DFT results

Calculations on EuCuBeSi2 (europium copper beryllium silicide) (#119) with r²SCAN yield an enthalpy of formation of -0.43 eV per atom.
Calculations on MgNiGa2 intermetallic (#63) with GGA-PBE yield an enthalpy of formation of -0.33 eV per atom.
With r²SCAN, we obtain for Li7NH4 (I4/mmm) an enthalpy of formation of -0.35 eV per atom.
With PBE0, we obtain for Ru2O5 (C2/c) an enthalpy of formation of -0.83 eV per atom.